an isolated pair of neutral Ru atoms, lowest electronic state found, relative to the separate atoms by scalar-relativistic LDA (remark: not checked against measurements) → interaction energy (0.7 Å apart) 921.2 eV, interaction energy (0.8 Å apart) 530.5 eV, interaction energy (0.9 Å apart) 306.6 eV, interaction energy (1 Å apart) 179.8 eV, interaction energy (1.1 Å apart) 105.3 eV, interaction energy (1.2 Å apart) 60.28 eV
an isolated pair of neutral V and Au atoms, lowest electronic state found, relative to the separate atoms by scalar-relativistic PBE0 (remark: not checked against measurements) → interaction energy (0.3 Å apart) 10103.0 eV, interaction energy (0.35 Å apart) 6743.2 eV, interaction energy (0.4 Å apart) 4602.6 eV, interaction energy (0.45 Å apart) 3233.3 eV, interaction energy (0.5 Å apart) 2338.3 eV, interaction energy (0.6 Å apart) 1292.3 eV